First-principles data

PBE0-D3(BJ)//ωB97X-D3(BJ) run on product complex of the gas-phase ligand exchange Cu(P(CH3)3)(acac) + AlCl3 → Cu(P(CH3)3)Cl + Al(acac)Cl2, singlet; acac: acetylacetonate (remark: not checked against measurements) finished: enthalpy change from the free reactants at 298 K = -233.0 kJ/mol
ωB97M-V/SMD//B3LYP-D4 with no outer waters run on [MoO(C2O4)(OH)(H2O)2] in aqueous solution, distorted octahedral, doublet, ligand bound by 2 carboxyl O; ligand, in any protonation state: oxalate finished: lowest Mo–O(carboxyl) Wiberg bond index = 0.47, highest WBI among the bonds from Mo to the ligand's carboxyl O atoms = 0.54, Mo–oxo Wiberg bond index = 1.96, WBI(Mo–OH) = 0.79, lowest Wiberg index between molybdenum and an aqua ligand = 0.18, WBI_max(Mo–OH₂) = 0.33
r2SCAN run on amorphous In-Zn mixed oxide with a molar In-to-Zn ratio of 1:1, O atom (bonded to 4 In; 2.40 Å from the defect) at an O vacancy (charge +2; the missing O was bonded to 4 In; nearest metals In at 2.2 Å, In at 2.3 Å, In at 2.4 Å, In at 2.8 Å and Zn at 3.2 Å) (remark: not checked against measurements; a learned potential made the glass; without the cell's charged background, about 0.2 eV higher per unit of positive charge; with the core hole its sign may differ) finished: ΔE_B(O 1s, initial state) with respect to the pristine-film O average = 0.69 eV, initial-state ΔBE(O 1s) vs. the same atom without the defect = 0.32 eV
optB88-vdW//rev-vdW-DF2 run on dissociation of adsorbed SiI2OH into adsorbed SiI2 and OH on Si-terminated hexagonal MoSi2(10-11) (remark: the same calculation in rev-vdW-DF2 missed its lab check) finished: E_TS − E_IS, with the adsorbed reactant as initial state = 0.11 eV
rev-vdW-DF2 run on reaction Pt(CH3)3(Cp)* → Pt(CH3)3* + (Cp)* on Si-terminated PtSi(011) (axes b < a < c) precovered with 3.8 CH3 per nm², slab cell with a surface area of 1.58 nm² (remark: the barrier may be too high, as the path starts above the reactants' lowest state; the saddle has no imaginary mode on a rigid slab; further bonds break past the saddle) finished: Pt-C separation at the saddle point for the dissociating bond = 2.50 angstrom, q_Bader(ads) at the TS = -0.49 e, zero-point energy correction to the forward activation energy = -0.04 eV
PBEsol + non-self-consistent spin-orbit coupling run on Pt (Fm-3m, no. 225), freestanding 0.68 nm thick membrane with (111) surface orientation, made, 3 atomic planes, ordered array of 7.5 N adatoms per nm² on the upper surface, at 300 K, current flow in the [10-1] direction (remark: not checked against measurements) finished: G_ball/W = 7.60 G₀/nm, ballistic electrical conductance divided by cross-section area = 0.868 ×10¹⁵ S/m², per-area ballistic conductance ratio (G/A)/(G/A)_bulk = 0.492, conductivity ratio σ/σ_bulk assuming equal, constant relaxation times = 0.309, ballistic conductance normalized to the clean-film value in the same crystallographic direction = 0.542
r2SCAN run on In-Ga-Zn oxide (amorphous, 1:3:2 metal atomic ratio), O atom (bonded to 1 Ga and 3 Zn; 2.96 Å from the defect) at an O vacancy (charge 0; the missing O was bonded to 1 Ga and 3 Zn; nearest metals Zn at 1.2 Å, Ga at 1.4 Å, Zn at 3.0 Å, Zn at 3.2 Å and Ga at 3.2 Å) (remark: not checked against measurements; a learned potential made the glass; includes a lasting rearrangement of the glass; with the core hole its sign may differ) finished: ΔE_B(O 1s, initial state) with respect to the pristine-film O average = 0.37 eV, initial-state ΔBE(O 1s) vs. the same atom without the defect = 0.01 eV
harmonic transition-state theory on r²SCAN+rVV10//rev-vdW-DF2 run on the reaction CH3CH(CH3)OH* → CH3CH(CH2)OH* + H* on Ir(111) precovered with 1.9 (EtCp) per nm², 1.61 nm² cell (remark: the same calculation in rev-vdW-DF2 missed its lab check on clean surfaces' barriers; any barrier to entering the layer is left out; may be too fast, as any rise to the separated fragments isn't counted) finished: base-10 logarithm of the reaction probability per incident gas molecule at 300 °C, if not blocked by the layer = -3.2
r²SCAN ΔSCF on r²SCAN+rVV10 geometries run on bare cubic TaN(100), distorted, S atom (bonded to H and C, and to Ta of the surface) of intact adsorbed MeSH, coverage 0.65 per nm² (remark: not checked against measurements; the thin slab distorts; the surface is metastable, as it has a lower form; the slab is probably too thin, so it may be 0.4 eV off) finished: core-level S 2p3/2 binding-energy shift (relative to S bonded to H and C in gaseous MeSH, after adding the adsorbate-free surface's work function) = -1.77 eV, initial-state part of the S 2p3/2 shift (relative to S bonded to H and C in gaseous MeSH, after adding the adsorbate-free surface's work function) = 1.64 eV, final-state (screening) part of the S 2p3/2 shift (relative to S bonded to H and C in gaseous MeSH, after adding the adsorbate-free surface's work function) = -3.41 eV
r2SCAN run on Ti on a Ru site at the Σ9 (221)[1-10] symmetric tilt grain boundary of CsCl-structured RuAl, solute swapped for a Ru atom 2.9 Å from the plane of the boundary, one per 0.80 nm² of boundary area (remark: not checked against measurements) finished: segregation energy from substitutional solution in the RuAl bulk (negative when the solute is bound) = -0.94 eV
r²SCAN on r²SCAN+rVV10 geometries run on porous organosilica glass (SiCOH) with Me/Si = 2/3 (simulation cell: Si27C18O45H54), one NO molecule, at the migration bottleneck of one glass model, centred 2.87 Å from the nearest atom before gas insertion, tightest contact 2.82 Å from guest O to host H (remark: not checked against measurements; the glass is a bond-switching model; the search can miss sites where the gas takes an electron or reacts; a lower path may be missing; the top is approximate, as no saddle converged) finished: permeation barrier (highest point on the lowest-barrier path through the glass, relative to the free gas) = -0.05 eV, overall diffusion barrier along the optimal minimum-energy path (MEP) through the glass, referenced to the lowest-energy site = 0.03 eV
RPBE//r²SCAN+rVV10 run on Ge(100)-(2×1), with one H on each dimer atom, etch step I(g) → I (on its neighbour Ge), with the surface's Ge-Ge (the named bond) parted, and Ge-H formed (the first reaction of I• near the Ge-Ge dimer bond of (*Ge)2(*GeH)GeI), 1.28 nm² cell (remark: not checked against measurements; its electronic state is in doubt; without the halogen atom's spin-orbit coupling) finished: reaction energy from the separated reactants to the product = -0.71 eV
RPBE//rev-vdW-DF2 run on SiH3SiH2SiH2 on the Co/Si-terminated (100) surface of CoSi at an initial Cl coverage of 8.5 atoms nm⁻², slab cell with a surface area of 1.17 nm² (remark: the same calculation in rev-vdW-DF2 missed its lab check on clean surfaces; the surface itself rearranges; the layer rearranges into a higher form than its reference, and a lower one may exist; an adsorbate has partly split; an adsorbed state may be short-lived; the clean surface was searched harder than the layer) finished: weakening of adsorption relative to the clean surface (positive if weaker) = 4.00 eV
r²SCAN+rVV10//rev-vdW-DF2 run on reaction ZrCp2Cl2* + Al(C2H5)3* → Al(C2H5)3Cl* + ZrCp2Cl* on Al-terminated D023-ZrAl3(110) (remark: the same calculation in rev-vdW-DF2 missed its lab check) finished: E_a relative to separately adsorbed reactants = 0.82 eV
r²SCAN+rVV10 run on bare bixbyite In2O3(111), etch step *InF2 + HF(g) → *InF2-F + H (on 1 O), where F is shared with In and In (HF splitting its H-F bond; once the site has reacted with 2 HF), 1.78 nm² cell (remark: not checked against measurements; a lower path may exist) finished: activation energy E_a with respect to the adsorbed reactant state = 1.40 eV, saddle-point energy relative to the separated-reactant asymptote = 0.16 eV, backward barrier = 0.44 eV
DD-PBE0 on HSE06 geometries run on alpha-Al2O3 (R-3c), C on O's site next to Zn on Al's site, charge 0, spin 1/2, about C1 symmetry, nucleus: Al with 5 O at 1.85 to 1.99 Å and 1 C at 2.04 Å, 2.04 Å from the atom with the most spin (remark: this charge is never the stable one; the isotropic part lacks core polarization) finished: a_iso(²⁷Al) = 48.5 MHz, b(²⁷Al) = (A_∥ − A_iso)/2 = 7.22 MHz
TASK run on interstitial oxygen close to the interface of o-Hf0.5Zr0.5O2(100) with amorphous SiO2, 0.4 Å into the orthorhombic Hf0.5Zr0.5O2 from interface 2, bonded to 1 Hf + 1 Si + 1 Zr at charge +2, bonded to 1 Hf + 1 Si + 1 Zr at charge -2 (remark: one site in one model; shallow levels aren't counted; its rebonding leaves an atom further out short of a bond; the defect moves or rebonds away from this site; its depth differs with its charge) finished: lowest-energy charge state with the Fermi level at the valence-band maximum of orthorhombic Hf0.5Zr0.5O2 = 2 e, thermodynamically stable charge state at E_F = E_CBM of orthorhombic Hf0.5Zr0.5O2 = -2 e
HSE06-D3(BJ)//r²SCAN+rVV10 run on clean GaN(0001) with N adatoms, strained by −1.5% in its plane, reaction 2 N (adatoms) → N2(g) (desorption of a group V dimer) at two adatoms in neighbouring hollows (bare N and bare N), not counting the cost of moving one adatom there from the 2×2 pattern, 1.02 nm² cell (remark: not checked against measurements) finished: ΔE_rxn (separated products) = 0.19 eV
r²SCAN on r²SCAN+rVV10 geometries run on hydroxylated wz-ZnO(0001) (5.6 μ-OH nm⁻²), surface O atom (bonded to Zn, and to Cl of the adsorbate; accepting an H bond from O; 0.7 Å above the adsorbate-free surface's top heavy atom) beside reacted Cl2 (split into Cl (on Zn) and Cl (on O and Zn)), adsorbed at an areal density of 0.92/nm² (remark: the slab has an unscreened polarization field; other products may be lower; less sure, as electrons probably drifted into a level that the hole pulls down) finished: final-state partial charge on O from Bader analysis, including the charge of the core hole = -0.53 e
binary-encounter-Bethe (BEB) theory on G0W0 levels//ωB97X-D3(BJ) run on gaseous GeCl3(dmae), name: trichloro(2-dimethylaminoethoxy)germane (remark: not checked against measurements) finished: total electron ionization cross section at 100 eV = 27.5 Å², total electron ionization cross section at 200 eV = 21.6 Å², total electron ionization cross section at 500 eV = 12.6 Å², total electron ionization cross section at 1000 eV = 7.60 Å²
G0W0@ωB97X-D3(BJ)//ωB97X-D3(BJ) run on gaseous Si(OMe)2, name: dimethoxosilicon finished: E_B of occupied level 1 (numbered from the HOMO, degenerate levels grouped) = 9.3 eV, E_B of occupied level 2 (numbered from the HOMO, degenerate levels grouped) = 11.0 eV, E_B of occupied level 3 (numbered from the HOMO, degenerate levels grouped) = 11.7 eV, E_B of occupied level 4 (numbered from the HOMO, degenerate levels grouped) = 12.0 eV, E_B of occupied level 5 (numbered from the HOMO, degenerate levels grouped) = 12.5 eV, E_B of occupied level 6 (numbered from the HOMO, degenerate levels grouped) = 15.1 eV
ωB97M-V//ωB97X-D3(BJ) run on gas-phase ligand exchange NiH(tmeda)Cl + AlH3 → NiH2(tmeda) + AlH2Cl, tmeda: tetramethylethylenediamine (remark: not checked against measurements; a ground state's spin is unsure) finished: heat of reaction ΔH at 298 K = -15.1 kJ/mol, Gibbs free energy of reaction at 100 °C and 1 bar = -13.0 kJ/mol, Gibbs free energy of reaction at 200 °C and 1 bar = -12.7 kJ/mol, Gibbs free energy of reaction at 300 °C and 1 bar = -12.5 kJ/mol, Gibbs free energy of reaction at 400 °C and 1 bar = -12.2 kJ/mol
r²SCAN + T-matrix and Boltzmann transport run on cubic BAs (F-43m, no. 216), Cl dopant on an As site (ClAs), +2 charge state, 1 × 10²⁰ defects per cm³, excluding phonon scattering by free carriers (remark: this method missed its lab check on dopants that give free carriers; rough, as an atom is too loosely held to be harmonic) finished: average defect scattering rate of 1.5 THz phonons from mass contrast alone = 0.060 ns⁻¹, average defect scattering rate of 2 THz phonons from mass contrast alone = 0.19 ns⁻¹, average defect scattering rate of 3 THz phonons from mass contrast alone = 1.0 ns⁻¹, average defect scattering rate of 4 THz phonons from mass contrast alone = 3.9 ns⁻¹, average defect scattering rate of 6 THz phonons from mass contrast alone = 29 ns⁻¹, average defect scattering rate of 8 THz phonons from mass contrast alone = 46 ns⁻¹
PBE0-D3(BJ)//ωB97X-D3(BJ) run on gas-phase abstraction Ta((CH3)3CN)(N(CH3)2)3 + CH3 → Ta((CH3)3CN)(CH3NCH2)(N(CH3)2)2 + CH4 (remark: the same calculation in ωB97M-V missed its lab check on activation energies) finished: ΔH‡ (298 K, doublet path, vs. separated reactants) = 17.9 kJ/mol
LAK on r²SCAN geometries run on In-Ga-Zn oxide (amorphous, 3:1:2 metal atomic ratio), Zn atom (neighbours O at 1.96, 1.98 and 2.00 Å; H at 1.64 Å; nearest metal Zn at 3.05 Å; 1.64 Å from the defect) at interstitial H (charge -1; as H on metal; nearest metals Zn at 1.6 Å, Zn at 1.8 Å, Zn at 3.0 Å, Zn at 3.6 Å and Ga at 3.7 Å) (remark: such values missed their lab check; a learned potential made the glass; usually not the lowest form at this charge; includes a lasting rearrangement of the glass; the sign means little, as η is near 1) finished: C_Q(⁶⁷Zn) = -18.8 MHz, η_Q = 0.97
r²SCAN molecular dynamics run on clean Mo(100) surface after addition of 7.6 S/nm², recoil ejection of Mo from the surface, Mo given 8.432 eV along the outward surface normal, 9 Mo-Mo and 4 Mo-S bonds to the rest of the surface, Δz = 1.25 Å below the highest atom, 0.79 nm² cell, 0 K, single run finished: net upward shift of the molybdenum atom 14.14 fs into the trajectory = 0.57 angstrom, net upward shift of the molybdenum atom 26.44 fs into the trajectory = 1.01 angstrom, net upward shift of the molybdenum atom 43.42 fs into the trajectory = 1.55 angstrom, net upward shift of the molybdenum atom 62.4 fs into the trajectory = 2.08 angstrom, net upward shift of the molybdenum atom 80.4 fs into the trajectory = 2.53 angstrom, net upward shift of the molybdenum atom 105.36 fs into the trajectory = 3.04 angstrom
HISS run on O vacancy with added H near the interface of SiO2 on the polar faces of 4H-SiC, in a-SiO2 3.1 Å from interface 1, the Si-face 4H-SiC(0001)/a-SiO2 interface (remark: one site in one model; not checked against measurements) finished: ΔE_r for passivation at E_F = (E_c + E_v)/2 of 4H-SiC (atoms exchanged with H2 molecules, negative = exothermic) = -0.69 eV
HSE06 run on bixbyite Y2O3, Zn dopant on an Y site (ZnY), 6-fold O-coordinated Y site, mean distance 2.28 Å, total magnetic moment 1 μB for q = 0 and 0 μB for q = -1 (remark: the same atoms are lower as another defect; the carrier changes its orbital on the way; such barriers missed their lab check, and real ones can be far lower) finished: classical electron-capture energy barrier from the crossing of the configuration-coordinate curves, initial charge 0 = 2.25 eV
transition-state theory on rev-vdW-DF2 on r²SCAN+rVV10 geometries run on amorphous phase of Na2Si2O5, one H2 molecule (remark: not checked against measurements; a learned potential made the glass; uncertain by an order of magnitude or more; a real film may be far more permeable; in some cells the top is approximate, as no saddle converged, or one of the path's saddles is unconfirmed, so the barrier may be too low, or a lower path may be missing) finished: lg P at 25 °C (permeability P in mol/(m·s·Pa), dilute permeant, median over 5 cells) = -27.3, lg P at 200 °C (permeability P in mol/(m·s·Pa), dilute permeant, median over 5 cells) = -22.2, lg P at 400 °C (permeability P in mol/(m·s·Pa), dilute permeant, median over 5 cells) = -19.6
rev-vdW-DF2 run on α-cristobalite SiO2(101) with 4.9 single silanols per nm², band of the O-H stretch of OH bonded to Hf (the higher in wavenumber of 2 such; one mode per cell) at the reacting site before the step O-HfCl(OH)2* + H2O → O-Hf(OH)3* + HCl (earlier: HfCl4 binds at O-H and loses Cl as HCl, then H2O replaces the grafted group's Cl with OH, releasing HCl (twice)), 1.6 nm² cell (remark: not checked against measurements) finished: absolute IR intensity A per cell (E-field perpendicular to the surface) = 5.3 km/mol
r²SCAN+rVV10 run on N-adsorbed InP(110) (θ = 1.4 N/nm², initially adsorbate-free surface), 1.47 nm² slab cell (remark: a rebuilt layer, which a real surface needn't reach; this coverage is unstable against its neighbours, or a lower structure was missed; this method missed its lab check on level shifts) finished: ΔV_vac relative to the unmodified surface, referenced to the bulk-like potential in the slab interior = 0.30 eV
r2SCAN run on amorphous In-Ga mixed oxide with a molar In-to-Ga ratio of 1:5, Ga atom (bonded to 6 O; 2.92 Å from the defect) at interstitial H (charge -1; as H on metal; nearest metals Ga at 1.6 Å, Ga at 1.9 Å, Ga at 2.6 Å, Ga at 2.9 Å and Ga at 3.0 Å) (remark: such values missed their lab check; a learned potential made the glass; usually not the lowest form at this charge; the sign means little, as η is near 1) finished: quadrupole interaction constant C_Q of the ⁷¹Ga nucleus = 4.2 MHz, η_Q = 0.99